First-principles data

CuCl2(001), reaction Cu* + 2 Cl* + H2(g) → Cu vacancy + CuHCl(g) + HCl(g) at a top Cu atom (originally bonded to 4 Cl), 1.67 nm² cell
functional: HSE06-D3(BJ)//r2SCAN+rVV10
remark: r2SCAN+rVV10 missed its lab check on which materials etch; a lower magnetic state may exist; its electronic state is in doubt
overall reaction energy per atom removed: 4.82 eV

alpha-Al2O3 (R-3c), Si on Al's site next to a vacancy of Al, charge 0, spin 1, about C1 symmetry, nucleus: O with 3 Al at 1.87 to 1.94 Å, with the most spin, mean of 2 alike
functional: HSE06
isotropic ¹⁷O hyperfine coupling a: -25.8 MHz
axial ¹⁷O hyperfine coupling b (A∥ = a + 2b): -61.2 MHz
quadrupole coupling eQVzz/h of ¹⁷O: -13.1 MHz
field-gradient asymmetry η: 0.22
net spin on the atom (in its Voronoi cell): 0.788 electrons
net s spin on the atom (in its PAW sphere): 0.012 electrons

bare W(110), reaction HfCp(OMe)3 → C8H13HfO3* + H* (by C-H scission; HfCp(OMe)3 = (cyclopentadienyl)trimethoxohafnium) at a full inhibitor layer of (dimethylamino)trimethylsilane (bound by SiMe3(NMe2) → SiC5H14N* + ½ H2; 2.0 per nm²), less one molecule per cell,, 1.48 nm² cell
functional: optB88-vdW//r2SCAN+rVV10
remark: not checked against measurements
transition-state energy (relative to the separated reactants): -1.79 eV
activation barrier (from the adsorbed state): 1.11 eV
shift of the transition-state energy by the inhibitor (inhibited less uninhibited surface, each at its best site): 0.65 eV

an isolated pair of neutral O and Ir atoms, lowest electronic state found
functional: scalar-relativistic r2SCAN
highest occupied orbital energy (1.1 Å apart): -3.49 eV
highest occupied orbital energy (1.2 Å apart): -4.00 eV
highest occupied orbital energy (1.3 Å apart): -4.65 eV
highest occupied orbital energy (1.4 Å apart): -5.30 eV
highest occupied orbital energy (1.5 Å apart): -5.85 eV

gaseous In(CH2tBu)Cl2, name: dichloro(neopentyl)indium
functional: PBE0-D3(BJ)//ωB97X-D3(BJ)
remark: not checked against measurements
vertical ionization energy: 9.73 eV
vertical electron affinity: 0.24 eV
adiabatic electron affinity: 1.57 eV
anion vertical detachment energy: 2.53 eV

reaction Mo(N(CH3)2)2* → Mo(N(CH3)2)* + N(CH3)2* on Si-terminated Mo3Si(110)
functional: rev-vdW-DF2
remark: this method missed its lab check
activation barrier from the adsorbed reactant: 0.72 eV

the first transition state in the aqueous cleavage of the Si-O bond of Si(OH)F2-OSiH3 (a cluster model of SiO2) by NH3, 3 further explicit waters, etchant at 1 mol/L, associative path; at this point: Si-N forms
functional: B3LYP-D4/C-PCM
Si-O distance (bond to the leaving group): 1.607 Å
magnitude of the imaginary frequency: 64 cm-1
Si-N distance (forming bond): 2.702 Å
angle between the forming bond and the bond to the leaving group: 82 degrees

bare, unpassivated (100) TiN, surface Ti atom (bonded to 5 N, and to Si of the adsorbate; level with the adsorbate-free surface's top heavy atom) beside intact adsorbed SiH2I2, coverage 0.86 × 10¹⁴ cm⁻²
functional: r2SCAN on r2SCAN+rVV10 geometries
remark: partly dissociated, with a bond stretched by over 18%
Bader charge of Ti (ground state): 1.82 e
Bader charge of Ti (with the core hole, counting its charge): 1.43 e

elementary step O2* → 2O* on Rh(111) in the presence of 2.0 CH2CHCH2* per nm², cell cross-section 1.01 nm^2
functional: harmonic transition-state theory on r2SCAN+rVV10//rev-vdW-DF2
remark: the same calculation in rev-vdW-DF2 missed its lab check on clean surfaces' barriers; any barrier to entering the layer is left out; the slab's lower magnetic state isn't used
log10 of the reaction probability per collision from the gas (300 °C, if the layer doesn't block it): 0.0

rutile GeO2 (P4_2/mnm, No. 136), interstitial Cl (Cl_i)
functional: G0W0 from r2SCAN + r2SCAN relaxation energies
remark: a lower state may be missing; a charge may not be stable; the host's gap may be too narrow; not converged with the cell's size; not checked against measurements
transition level above valence band (+2/+1): 0.82 eV

CH3* on Ru(10-15)
functional: optB88-vdW//rev-vdW-DF2
remark: the same calculation in rev-vdW-DF2 missed its lab check on binding energies
harmonic free energy of adsorption at 10 Pa (200 °C): -1.36 eV
harmonic free energy of adsorption at 10 Pa (300 °C): -1.12 eV
harmonic free energy of adsorption at 10 Pa (400 °C): -0.89 eV

3C-SiC, Zr-on-C substitution (ZrC), neutral, off-site Zr, vacancy–interstitial-like, defect concentration 1×10²⁰ cm⁻³
functional: r2SCAN + T-matrix and Boltzmann transport
remark: this method missed its lab check; may not be converged in the phonon mesh
lattice thermal conductivity at 300 K (with only the defect's mass change): 216 W/(m K)
lattice thermal conductivity at 300 K (with only the defect's force-constant change): 186 W/(m K)

an isolated pair of neutral Kr and Mo atoms, lowest electronic state found, relative to the separate atoms
functional: scalar-relativistic MP2
remark: not checked against measurements
interaction energy (0.45 Å apart): 3215.4 eV
interaction energy (0.5 Å apart): 2298.2 eV
interaction energy (0.6 Å apart): 1242.8 eV
interaction energy (0.7 Å apart): 737.0 eV
interaction energy (0.8 Å apart): 464.2 eV
interaction energy (0.9 Å apart): 299.8 eV

monoclinic ZrO2 (P21/c), S on O's site next to a vacancy of O, in the lowest form on its migration path
functional: HSE06
remark: a rival form or path lies close; not checked against measurements
lowest principal value of the elastic dipole (positive if it expands the crystal) (charge +2, Fermi level at the valence band top): 7.1 eV
middle principal value of the elastic dipole (positive if it expands the crystal) (charge +2, Fermi level at the valence band top): 10.6 eV
highest principal value of the elastic dipole (positive if it expands the crystal) (charge +2, Fermi level at the valence band top): 15.8 eV

the gas-phase reaction SiCl3(hfac) → SiCl3 + hfac, hfac: hexafluoroacetylacetonato
functional: a collision-limit estimate on ωB97M-V//PBE0-D3(BJ)
remark: not checked against measurements
log10 of an upper bound on the high-pressure rate constant in s⁻¹ (200 °C): -25.3
log10 of an upper bound on the high-pressure rate constant in s⁻¹ (300 °C): -17.2
log10 of an upper bound on the high-pressure rate constant in s⁻¹ (400 °C): -11.5

wurtzite AlN, N–N complex (N_i–N_i), net charge 0 e
functional: r2SCAN
Bader charge of N (one atom 2.4 Å from the defect's centre, the lower in value of 2 sorts there): -2.36 e
Bader charge of N (one atom 2.4 Å from the defect's centre, the higher in value of 2 sorts there): -2.15 e
Bader charge of Al (one atom 2.4 Å from the defect's centre): 2.40 e
Bader charge of N (one atom 2.6 Å from the defect's centre): -2.35 e
Bader charge of Al (mean over 2 atoms 2.8 Å from the defect's centre): 2.41 e
Bader charge of N (one atom 2.9 Å from the defect's centre): -2.39 e

hydroxyl-covered (0001) facet of hexagonal-phase La2O3 (10.0 OH/nm²), band of the bend of OH bonded to three La (mixed with the bend of OH bonded to two La; the 5th highest in wavenumber of 6 such; 6 modes per cell), supercell cross-section 1.2 nm²
functional: r2SCAN+rVV10
remark: such values missed their lab check in r2SCAN+rVV10; one of several forms of this termination
harmonic wavenumber of the band's lowest mode: 463 cm-1
harmonic wavenumber of the band's highest mode: 557 cm-1
harmonic wavenumber (as seen by a field normal to the surface): 522 cm-1
harmonic wavenumber (as seen by a field parallel to the surface): 515 cm-1

gas-phase ion-pair formation e⁻ + Sn(tBu)(NMe2)3 → Sn(tBu)(NMe2)2⁺ + NMe2⁻ + e⁻
functional: PBE0-D3(BJ)//ωB97X-D3(BJ)
remark: not checked against measurements
thermochemical threshold energy at 0 K: 7.82 eV

Al adatom on RhAl(210) (CsCl prototype, Al-terminated), most stable termination, unreconstructed
functional: PBEsol + transition-state theory with r2SCAN vibrations
remark: the same calculation in r2SCAN missed its lab check on pure metals' adatoms
log10 of the defect's own diffusion coefficient in cm²/s at 300 °C (along [001]): -4.6
log10 of the surface mass-transport diffusivity δD in cm³/s at 100 °C (along [001], stoichiometric crystal): -31.0
log10 of the surface mass-transport diffusivity δD in cm³/s at 300 °C (along [001], stoichiometric crystal): -23.7
log10 of the surface mass-transport diffusivity δD in cm³/s at 400 °C (along [001], stoichiometric crystal): -21.7

gaseous Rh(PMe3)⁺, triplet, cation of: (trimethylphosphine)rhodium
functional: ωB97X-D3(BJ)
zero-point energy: 3.144 eV

monoclinic HfO2 (P21/c), interstitial H next to interstitial H, charge +1, spin 1/2, about C1 symmetry
functional: PBEsol on HSE06 geometries
remark: this charge is never the stable one
net spin on all the H atoms: 0.02 electrons
net spin on all the Hf atoms: 0.63 electrons
net spin on all the O atoms: 0.36 electrons

originally bare (010) face of alpha-MoO3 after uptake of 3.1 HF molecules per square nanometer, reaction HF(g) → HF(surface, split or whole), 1.29 nm^2 surface supercell
functional: RPBE//r2SCAN+rVV10
remark: not checked against measurements; the slab may be too thin
mean reaction energy (from zero up to this coverage): -0.13 eV
mean reaction energy (from 1.5 per nm² up to this coverage): -0.26 eV

polar orthorhombic (Pca21) Hf0.5Zr0.5O2 with Sc on 12.5% of the cation sites and compensating vacancies on 3.12% of the O sites, (001) film at -2% biaxial strain, one quasi-random Hf14Zr14Sc4O62 cell, single domain, axis 1 the long one and 3 along the polarization as counted from fluorite
functional: LDA
remark: not checked against measurements; the polar phase is strongly distorted
elastic constant C11: 395 GPa
elastic constant C22: 457 GPa
elastic constant C33: 469 GPa
elastic constant C23: 169 GPa
elastic constant C13: 134 GPa
elastic constant C12: 196 GPa

amorphous indium gallium zinc oxide with an atomic ratio of In:Ga:Zn = 4:1:1, O atom (neighbours Zn at 1.96 Å (which has 4 O), In at 2.02 Å (5 O), In at 2.12 Å (6 O)), undefected host, quenched structure no. 2, broadening width 1 eV, energies corrected to reproduce the experimental peak in ZnO
functional: LAK with a full core hole on r2SCAN geometries
remark: such values missed their lab check; a learned potential made the glass
onset of the O K-edge absorption (where the cross-section reaches 0.25 Mb): 531.18 eV
centroid of the O K-edge absorption (over 528 to 548 eV): 538.35 eV
peak energy of the O K-edge absorption (1st of 3 peaks): 532.8 eV
peak energy of the O K-edge absorption (2nd of 3 peaks): 538.7 eV
peak energy of the O K-edge absorption (3rd of 3 peaks): 541.0 eV

amorphous In-Zn mixed oxide with a molar In-to-Zn ratio of 5:1, In atom (bonded to 5 O; to 6 O without the defect; 2.25 Å from the defect) at an O vacancy (charge +2; the missing O was bonded to 3 In; nearest metals In at 2.0 Å, In at 2.3 Å, In at 2.7 Å, In at 3.2 Å and In at 3.3 Å)
functional: r2SCAN
remark: not checked against measurements; a learned potential made the glass; without the cell's charged background, about 0.2 eV higher per unit of positive charge; with the core hole its sign may differ
initial-state In 1s binding-energy shift (relative to its element's mean in the defect-free film): 0.73 eV
initial-state In 1s binding-energy shift (relative to the same atom without the defect): 0.34 eV

aqueous species In(H2PO4)(H2O)5²⁺, octahedral, singlet, ligand bound by 1 phosphoryl O, protonated at phosphoryl O ×2; ligand, in any protonation state: phosphate
functional: ωB97M-V/SMD//B3LYP-D4 with no outer waters
HOMO energy: -11.236 eV
LUMO energy (may be a diffuse state): -0.101 eV
continuum solvation energy: -1019.2 kJ/mol
dipole moment (about the center of mass): 20.95 D

hexagonal GaN, Na-on-Ga substitution (NaGa), charge +1, spin 3/2, about C3v symmetry, nucleus: Na with 4 N at 2.22 to 2.23 Å, part of the defect, 2.23 Å from the atom with the most spin
functional: PBEsol on HSE06 geometries
quadrupole coupling eQVzz/h of ²³Na: -0.59 MHz
net spin on the atom (in its Voronoi cell): 0.054 electrons

the gas-phase dissociative ionization e⁻ + AlMe2(NiPr2) → AlMe2 + NiPr2⁺ (rearranged) + 2 e⁻
functional: ωB97M-V//ωB97X-D3(BJ)
remark: not checked against measurements
thermochemical threshold energy at 0 K: 9.17 eV

InGaZnO4 (R3m) with F on 2.78% of the O sites (1.4×10²¹ cm⁻³), crystal with Ga and Zn in separate layers, periodic array of neutral dopants, site beside 1 Ga and 3 Zn, at the undoped r2SCAN lattice, site symmetry m, no spin-orbit coupling
functional: LAK on r2SCAN geometries
remark: not checked against measurements; another form is close in energy, and other methods may prefer it
Fermi level above the conduction band edge (undoped host with as many electrons in rigid bands): 1.309 eV
density of states at the Fermi level (undoped host with as many electrons in rigid bands): 2.1e+21 per eV per cm³

180° ferroelectric domain wall lying in the (11-20) plane of wurtzite BeO, armchair IDB, ε11 = ε22 = +4% (3 = polar axis)
functional: HSE06 on r2SCAN+rVV10 geometries
remark: not checked against measurements
wall energy: 196.8 mJ/m²
barrier for the whole wall to move one step: 250.0 mJ/m²

gas-phase dissociative ionization e⁻ + Mo(PhEt)(CO)3 → Mo(PhEt)(CO)2 + CO⁺ + 2 e⁻, PhEt: ethylbenzene
functional: ωB97M-V//ωB97X-D3(BJ)
remark: not checked against measurements
thermochemical threshold energy at 0 K: 16.29 eV

one added water molecule (whole or as two hydroxyls) in amorphous In-Ga-Zn oxide (In:Ga:Zn = 1:4:1), at a site beside a void where it rests at charge 0 as two hydroxyls, with O bonded to Ga at 1.84 Å, Zn at 2.09 Å, and O bonded to In at 2.21 Å, In at 2.26 Å, In at 2.44 Å
functional: HSE06 (relaxed in HSE06)
remark: a learned potential made the glass; not checked against measurements, and a related check on crystals missed; one site in one model
energy as two hydroxyls less that as the whole molecule: -0.91 eV